We ran scalar-relativistic CCSD(T) on an isolated neutral Ru–Sb atom pair (lowest electronic state found, relative to the separate atoms) (remark: not checked against measurements) and found that its energy relative to the separated atoms at R = 1.6 Å is 17.28 eV, its energy relative to the separated atoms at R = 2 Å is -0.074 eV and its energy relative to the separated atoms at R = 2.2 Å is -1.746 eV.